DFT results

transition-state theory on ωB97M-V//r2SCAN+rVV10 run on amorphous SiO2 surface bearing 4.1 OH groups per nm², reaction [C5H9O2]* + Mo(CO)6 → [C5H9O2]Mo(CO)5* + CO at a full inhibitor layer of pivalic acid (bound by tBuCOOH + OH* → C5H9O2* + H2O; 2.8 per nm²), less one molecule per cell,, 1.45 nm² surface unit cell, gas-phase pressure of 10 Pa (remark: not checked against measurements; an unconfirmed saddle; one patch of a glass that a learned potential made; the separated products may be too high; the slab has a lower form; with estimated vibrations) finished: log10(r_net / s⁻¹) per site at 150 °C, competing reactions neglected = -7.6, log10(r_net / s⁻¹) per site at 250 °C, competing reactions neglected = -6.1, log10(r_net / s⁻¹) per site at 350 °C, competing reactions neglected = -5.1